{"compound": "TlRhNbLi", "space_group": "F-43m", "method": "PBEsol+DMFT", "maximum dynamically screened moment of a d shell in the paramagnetic state [μB]": 0.000, "maximum short-time (τ = 0) d-shell moment [μB]": 1.772}
{"compound": "MnSr2O4", "space_group": "I4/mmm", "system": "-1.2% (100) biaxial strain", "method": "PBEsol+DMFT", "remark": "not the ground state", "maximum dynamically screened moment of a d shell in the paramagnetic state [μB]": 2.929, "maximum short-time (τ = 0) d-shell moment [μB]": 3.135}
{"compound": "Zn2Ru2YC", "space_group": "P4/mmm", "method": "PBEsol+DMFT", "maximum dynamically screened moment of a d shell in the paramagnetic state [μB]": 0.069, "maximum short-time (τ = 0) d-shell moment [μB]": 1.461, "m*/m_band": 1.086}
{"compound": "Pt3NiCo5", "space_group": "P31m", "method": "PBEsol+DMFT", "maximum dynamically screened moment of a d shell in the paramagnetic state [μB]": 1.214, "maximum short-time (τ = 0) d-shell moment [μB]": 1.768, "m*/m_band": 2.828}